According to DFT-r2SCAN, YTa4C5(310) surface (I4/m) has a surface formation energy of 1.39 J/m^2.

According to DFT-PBE, 3C-SiC (F-43m) has an incompressibility of 213 GPa. In the lab, SiC (F-43m) shows a bulk modulus of 227 GPa (3C, Raman).

According to DFT-r2SCAN, K2CaC4 (Pn-3m) has a density of 1.54 g/cm³, an energy relative to competing phases of 349 meV/atom and a cohesion energy of 4.66 eV per atom.

According to r2SCAN+U+rVV10, K2Mn5Cl12 (C2/m) (remark: the magnetic order is undecided) has a largest site-resolved magnetic moment of 4.49 μ_B, a magnetic polarization J of 0.00 T and a min(E_non-FM) − E_FM of -6 meV per magnetic atom.